DFT results

When LuLi4Ag in P6/mmm is calculated with HSE06 hybrid DFT (remark: doubtful: the cell and its end members may not have kept one structure), the mixing energy relative to LuAg₅ and LuLi₅ in the C2/m structure is -47.01 meV/atom.